Calculations on the etch step (*Ge)2(*GeH)Ge(OH) + H2O(g) + NH3(g) → (*Ge)(*GeH)Ge(OH)2 + *GeH + NH3(g) (H2O breaking the Ge-Ge back bond, with NH3 as the proton's relay) on H-Ge(100) surface (2×1, 1 H on each dimer atom) (1.28 nm² slab model) with transition-state theory on HSE06-D3(BJ)//r2SCAN+rVV10 with a ωB97M-V cluster correction (remark: r2SCAN+rVV10 missed its lab check on barriers; a barrierless path may exist) yield a log10(k/s⁻¹) for barrier crossing from the adsorbed state at 25 °C of -20.4, a log10(k/s⁻¹) for barrier crossing from the adsorbed state at 250 °C of -7.0 and a log10(k/s⁻¹) for barrier crossing from the adsorbed state at 600 °C of 0.2.

With transition-state theory on HSE06-D3(BJ)//r2SCAN+rVV10, we obtain for the reaction O-H* + CoCp(CO)2 → O-Co(CO)2* + CpH (first ligand exchange) on α-cristobalite SiO2(101) with single silanols (one OH per surface Si) at 4.9 per nm² (lateral cell area of 1.63 nm²) (remark: r2SCAN+rVV10 missed its lab check on barriers; a spin crossing wasn't calculated) a log10(k/s⁻¹) from the adsorbed state at 100 °C of -13.5, a log10(k/s⁻¹) from the adsorbed state at 200 °C of -8.0, a log10(k/s⁻¹) from the adsorbed state at 300 °C of -4.5 and a log10(k/s⁻¹) from the adsorbed state at 400 °C of -2.0.

Calculations on the etch step (*N)3Si(NH2) + HF(g) + H2O(g) → (*N)3SiF + H2O(g) + NH3(g) (HF replacing NH2, with H2O as the proton's relay) on β-Si3N4(10-10) with 4.5 NH2 and 4.5 NH per nm² (1.32 nm² cell) with transition-state theory on HSE06-D3(BJ)//r2SCAN+rVV10 with a ωB97M-V cluster correction (remark: r2SCAN+rVV10 missed its lab check on barriers; a proton is already shared or passed in the adsorbed state) yield a log10(k/s⁻¹) for barrier crossing from the adsorbed state at 25 °C of -0.1, a log10(k/s⁻¹) for barrier crossing from the adsorbed state at 250 °C of 6.0 and a log10(k/s⁻¹) for barrier crossing from the adsorbed state at 600 °C of 9.3.

With transition-state theory on r2SCAN+rVV10, we obtain for the reaction Si4H10(g) → Si2H5* + Si2H5* (dissociative adsorption; the two halves go to the two atoms of one dimer) at whichever two nearby dimer atoms give the lowest path (bare Si and bare Si) on clean Si(001)-2×1 (2.36 nm² cell) (remark: this method missed its lab check on barriers) a log10(k/s⁻¹) from the adsorbed state at 800 °C of 10.5 and a log10(k/s⁻¹) from the adsorbed state at 1000 °C of 10.8.

With transition-state theory on r2SCAN+rVV10, we obtain for the etch step (*GeH)(*Si)2Si(OH) + HF(g) + HF(g) → (*GeH)(*Si)SiF(OH) + *SiH + HF(g) (HF breaking the Si-Si back bond, with a second HF as the proton's relay) on OH/H-terminated Si0.5Ge0.5(100) (OH on Si and H on Ge in each dimer, alternating sides of the row) (silicon atom with starting bonds of 1.66 Å to oxygen, 2.35 and 2.36 Å to silicon and 2.47 Å to germanium, losing the 2.35 Å bond, 1.22 nm² simulation cell) (remark: this method missed its lab check on barriers; one random arrangement of the alloy) a log10(k/s⁻¹) for barrier crossing from the adsorbed state at 25 °C of -9.0, a log10(k/s⁻¹) for barrier crossing from the adsorbed state at 250 °C of 0.2 and a log10(k/s⁻¹) for barrier crossing from the adsorbed state at 600 °C of 5.1.